First-principles data

trigonal Bi₃Te₂Se in P3̄m1, no. 164 / r2SCAN+rVV10 (remark: metallic, and in good metals electrons carry most of the heat) / bulk over shear modulus: 1.73 / longitudinal sound speed: 2.73 km/s / transverse sound speed: 1.56 km/s / mean sound speed: 1.73 km/s / Debye temperature: 160 K / minimum lattice thermal conductivity: 0.31 W/(m K)
trigonal FrRb₃Na₂Bi₂ in P3m1, no. 156 / r2SCAN+rVV10 / electron density of states mass: 0.10 m_e / effective density of conduction states at 300 K: 8e+17 per cm³ / distance to the next conduction band: 1.65 eV / hole mass: 2.4 m_e / hole density of states mass: 4.2 m_e / effective density of valence states at 300 K: 2.1e+20 per cm³
hexagonal La₂Pd₃Sb in P6₃/mmc, no. 194 / r²SCAN (remark: metallic, and in good metals electrons carry most of the heat) / bulk over shear modulus: 4.24 / longitudinal sound speed: 3.73 km/s / transverse sound speed: 1.58 km/s / mean sound speed: 1.79 km/s / Debye temperature: 184 K / minimum lattice thermal conductivity: 0.46 W/(m K)
monoclinic Ag₈Te₂S in C2/m, no. 12 / r²SCAN / nearest neighbours (Ag–S): 2.71 Å / nearest neighbours (Ag–Ag): 2.79 Å / nearest neighbours (Ag–Te): 2.84 Å
monoclinic C₆H₁₃FO₅ in P2₁, no. 4 / r2SCAN+rVV10 / theoretical least direct gap: 5.94 eV
triclinic C₁₀H₂₂Cl₂N₂O₄ in P1̄, no. 2 / r2SCAN+rVV10 / energy above hull: 153 meV/atom / cohesive energy: 4.23 eV/atom / density: 1.39 g/cm³
monoclinic Ba₃YMo₂O₉ in Cm, no. 8 / HSE06 / theoretical band gap: 1.5 eV
monoclinic ErYNCl₃ in C2/m, no. 12 / r2SCAN+rVV10 / electron mass (along b): 0.97 m_e / electron mass (at 12° from a): 1.4 m_e / electron mass (at 12° from the normal to the ab plane): 4.7 m_e
tetragonal Ni₅ZnS in P4/mmm, no. 123 / r²SCAN / colour CIELAB (L*): 83 / colour CIELAB (a*): -2 / colour CIELAB (b*): 4 / colour CIELAB (C*): 4
triclinic C₁₆H₁₂ClN₃S in P1̄, no. 2 / r2SCAN+rVV10 / volume: 10 Å³/atom
RhCu3Al4 in P4/mmm / r²SCAN / electrons per atom (filled shells, Rh 4d): 8.6 / band centre from the Fermi level (filled shells, Rh 4d): -3.47 eV / electrons per atom (filled shells, Cu 3d): 9.7 / band centre from the Fermi level (filled shells, Cu 3d): -4.41 eV / electrons per atom (filled shells, Al 3p): 2.4 / band centre from the Fermi level (filled shells, Al 3p): -4.76 eV
cubic CaPaF₆ in Fm3̄m, no. 225 / r²SCAN / magnetisation: 0.066 T